Simulation summary

## α-quartz SiO2 (space group P3221), C on O's site next to interstitial Cu, net spin 0 μB at charge +3 and 1 μB at charge +2, in a metastable form at charge +2
r²SCAN results
remark: the same atoms are lower as another defect; a lower electronic state was found; the pair isn't bound at some charges; an unsure charge correction; such values missed their lab check
Franck–Condon shift d$_{FC}$ in charge state +3, from the geometry of charge state +2: 1.24 eV
Franck–Condon shift d$_{FC}$ in charge state +2, from the geometry of charge state +3: 1.44 eV

## beta-Ga2O3 (space group C2/m), S on O's site next to interstitial O, in its lowest form at each charge
HSE results
remark: the pair may not be bound; not checked against measurements
formation enthalpy change ΔH$_{f}$ of the defect (q = -2, E$_{F}$ = E$_{VBM}$) at -1.5% hydrostatic volumetric strain: 538 meV
formation enthalpy change ΔH$_{f}$ of the defect (q = -2, E$_{F}$ = E$_{VBM}$) at +1.5% hydrostatic volumetric strain: -526 meV
formation energy at -2% (001) biaxial strain relative to the unstrained crystal, charge state -2, Fermi level at the valence band maximum: 953 meV
formation energy at +2% (001) biaxial strain relative to the unstrained crystal, charge state -2, Fermi level at the valence band maximum: -1098 meV
formation energy relative to the unstrained crystal at -1% strain under [100] uniaxial stress, charge -2, Fermi energy at the valence band edge: 93 meV
formation energy relative to the unstrained crystal at +1% strain under [100] uniaxial stress, charge -2, Fermi energy at the valence band edge: -94 meV

## H2 adsorbed on Al/Ir-terminated IrAl(110) precovered with 7.8 Cl per nm², 1.02 nm² cell
rev-vdW-DF2 results
H–H bond length in the adsorbate: 0.75 Å

## (CH$_{2}$)_Te in free-standing monolayer 2H-MoTe$_{2}$
rev-vdW-DF2 results
thermodynamically stable charge state with the Fermi level at mid-gap: 0.00 e

## baddeleyite-type HfO$_{2}$, pair made of Hf-site W and a missing O atom, charge +2, spin 1, on the O site with 3 Hf at a mean 2.08 Å, about C1 symmetry, nucleus: O with 1 W at 2.00 Å and 2 Hf at 2.12 to 2.14 Å, 2.0 Å from the atom with the most spin
HSE results
isotropic ¹⁷O hyperfine constant A$_{iso}$: -0.05 MHz
anisotropic ¹⁷O hyperfine coupling constant b (A∥ = a + 2b): -3.66 MHz
spin density integrated over the atom's Voronoi cell: 0.100 electrons
l = 1 component of the spin population in the atom's PAW sphere: 0.029 electrons

## Ta-substituted β-Ga$_{2}$O$_{3}$ (C2/m, Ta on Ga sites, Ta/(Ta+Ga) = 4.17 at.%, 1.6×10²¹ cm⁻³), dopants: neutral and periodic, site neighbors: 6 O, lattice: undoped r2SCAN, site symmetry: m, SOC: off
TASK on r2SCAN geometries results
remark: not checked against measurements; dopant states pin the Fermi level, so the carrier count is an estimate
calculated Ta d in-gap level position (majority spin, mean) relative to the valence band maximum: 4.00 eV
calculated onset of the majority-spin Ta d-derived gap states above the VBM: 3.93 eV
calculated top of the majority-spin Ta d level in the gap above the valence band edge: 4.05 eV
occupation of the in-gap Ta d level in the majority-spin channel: 100 %
localisation on the Ta atom of the majority-spin in-gap Ta d band: 78 %

## SiH3Cl adsorbed on Ni-terminated δ-Ni2Si(100) (axes b < a < c) precovered with 22.9 Ni per nm², supercell area of 1.05 nm²
r2SCAN+rVV10//rev-vdW-DF2 results
remark: the same calculation in rev-vdW-DF2 missed its lab check on clean surfaces; may include the slab's own magnetism; an adsorbed state may be short-lived; it may split as it lands
binding energy to the surface (negative if bound): -1.92 eV
weakening of adsorption relative to the clean surface (positive if weaker): 0.20 eV

## a-InGaZnO$_{4}$ surface at a coverage of 6.9 OH/nm², band of the antisymmetric C-H stretch of CH3 bonded to N (the higher in wavenumber of 2 such; 2 modes per cell) at the reacting site before the step O-H* + O-SiMe2(NMe2)* → (O)2SiMe2* + HNMe2 (earlier: SiMe2(NMe2)2 binds at O-H and loses NMe2 as HNMe2), 1.2 nm² surface cell
r2SCAN+rVV10 results
remark: such values missed their lab check in r2SCAN+rVV10; one small patch, and a learned potential made the glass
harmonic wavenumber of the lowest mode in the band: 3082 cm⁻¹
maximum harmonic wavenumber among the band's modes: 3110 cm⁻¹